We ran LAK on r2SCAN geometries on a Zn atom (bonded to 4 O; 2.49 Å from the defect) at interstitial H (charge -1; as H on metal; nearest metals Zn at 1.8 Å, In at 1.9 Å, Zn at 2.5 Å, Ga at 2.8 Å and In at 3.1 Å) in InGaZnO₄ (amorphous, low density, 5.53 g/cm³) (remark: such values missed their lab check; a learned potential made the glass; usually not the lowest form at this charge) and found that its ⁶⁷Zn NMR quadrupolar coupling parameter C_Q is 22.7 MHz. We ran LAK on r2SCAN geometries on a Zn atom (bonded to 4 O; 1.79 Å from the defect) at an O vacancy (charge +2; the missing O was bonded to 1 In, 1 Ga and 2 Zn; nearest metals Zn at 1.8 Å, In at 2.3 Å, Zn at 2.5 Å, Zn at 3.0 Å and Ga at 3.1 Å) in a-InGaZnO (In:Ga:Zn = 1:1:2) (remark: such values missed their lab check; a learned potential made the glass; includes a lasting rearrangement of the glass) and found that its ⁶⁷Zn NMR quadrupolar coupling parameter C_Q is 36.7 MHz. When a Zn atom (bonded to 4 O; 2.67 Å from the defect) at interstitial H (charge -1; as a hydroxyl; nearest metals Zn at 2.3 Å, Zn at 2.3 Å, Zn at 2.4 Å, Zn at 2.5 Å and Zn at 2.7 Å) in amorphous InZnO_x (In/Zn = 1/3) is calculated with r2SCAN (remark: such values missed their lab check; a learned potential made the glass; it may ionize in a larger cell; metals trap two of the electrons, and in HSE06 such forms are almost never as stable as charge +1; includes a lasting rearrangement of the glass), the ⁶⁷Zn NMR quadrupolar coupling parameter C_Q is 21.4 MHz and the quadrupolar asymmetry is 0.55. When a Zn atom (bonded to 4 O at 1.94 to 2.12 Å) in a-InGaZnO (In:Ga:Zn = 4:2:3) (pristine, quenched model 2) is calculated with LAK on r2SCAN geometries (remark: such values missed their lab check; a learned potential made the glass), the ⁶⁷Zn NMR quadrupolar coupling parameter C_Q is 30.6 MHz. We ran r2SCAN on a Zn atom (neighbours O at 1.98, 2.06, 2.09 and 2.19 Å; H at 1.81 Å; nearest metal In at 3.15 Å; 1.81 Å from the defect) at interstitial H (charge -1; as H on metal; nearest metals Zn at 1.8 Å, In at 1.9 Å, Ga at 2.9 Å, Zn at 3.1 Å and In at 3.1 Å) in a-InGaZnO (In:Ga:Zn = 3:2:1) (remark: such values missed their lab check; a learned potential made the glass; usually not the lowest form at this charge; the sign means little, as η is near 1) and found that its ⁶⁷Zn NMR quadrupolar coupling parameter C_Q is -6.0 MHz and its quadrupolar asymmetry is 0.93. We ran r2SCAN on a Zn atom (bonded to 5 O; 3.50 Å from the defect) at an O vacancy holding one H (charge +1; as H on metal; the missing O was bonded to 2 In and 1 Ga; nearest metals In at 2.0 Å, In at 2.4 Å, Ga at 2.4 Å, Ga at 3.2 Å and Zn at 3.5 Å) in amorphous In-Ga-Zn oxide (In:Ga:Zn = 3:1:2) (remark: such values missed their lab check; a learned potential made the glass) and found that its ⁶⁷Zn NMR quadrupolar coupling parameter C_Q is 21.2 MHz and its quadrupolar asymmetry is 0.73. We ran r2SCAN on a Zn atom (bonded to 4 O and 1 H; to 4 O without the defect; 1.79 Å from the defect) at an O vacancy holding one H (charge -1; as H on metal; the missing O was bonded to 1 In and 3 Zn; nearest metals Ga at 1.5 Å, In at 1.8 Å, Zn at 2.5 Å, Zn at 2.6 Å and Zn at 3.3 Å) in a-InGaZnO (In:Ga:Zn = 1:1:4) (remark: such values missed their lab check; a learned potential made the glass; metals trap two of the electrons, and in HSE06 such forms are almost never as stable as charge +1) and found that its ⁶⁷Zn NMR quadrupolar coupling parameter C_Q is 13.4 MHz and its quadrupolar asymmetry is 0.84. We ran HSE06 on r2SCAN geometries on a Zn atom (bonded to 4 O; 2.96 Å from the defect) at interstitial H (charge -1; as a hydroxyl; nearest metals Ga at 2.4 Å, Zn at 2.6 Å, In at 2.7 Å, In at 2.7 Å and Zn at 3.0 Å) in a-InGaZnO (In:Ga:Zn = 1:3:6) (remark: such values missed their lab check; a learned potential made the glass; metals trap two of the electrons, and in HSE06 such forms are almost never as stable as charge +1) and found that its ⁶⁷Zn NMR quadrupolar coupling parameter C_Q is -22.5 MHz. We ran HSE06 on r2SCAN geometries on a Zn atom (bonded to 4 O; 3.97 Å from the defect) at an O vacancy holding two H (charge +2; as one H on metal and a hydroxyl; the missing O was bonded to 2 In and 2 Zn; nearest metals Zn at 1.9 Å, In at 2.0 Å, In at 2.3 Å, Zn at 3.0 Å and Zn at 3.5 Å) in amorphous In-Zn oxide (In:Zn = 1:2) (remark: such values missed their lab check; a learned potential made the glass) and found that its ⁶⁷Zn NMR quadrupolar coupling parameter C_Q is 16.4 MHz. We ran r2SCAN on a Zn atom (bonded to 4 O; 3.75 Å from the defect) at an O vacancy holding one H (charge +1; as H on metal; the missing O was bonded to 2 Ga and 2 Zn; nearest metals Ga at 1.8 Å, Zn at 2.0 Å, Ga at 2.5 Å, Zn at 2.7 Å and Zn at 2.9 Å) in amorphous GaZnO_x (Ga/Zn = 1/1) (remark: such values missed their lab check; a learned potential made the glass) and found that its ⁶⁷Zn NMR quadrupolar coupling parameter C_Q is -21.0 MHz and its quadrupolar asymmetry is 0.42. When a Zn atom (bonded to 4 O at 1.89 to 2.07 Å) in amorphous In-Ga-Zn oxide (In:Ga:Zn = 1:3:2) (defect-free, quenched sample 1) is calculated with r2SCAN with semicore states (remark: such values missed their lab check; a learned potential made the glass), the ⁶⁷Zn NMR quadrupolar coupling parameter C_Q is 22.3 MHz.